ZrNiGe2 (#129) was studied in DFT (r2SCAN), where its atomic volume equals 16 Å3/atom.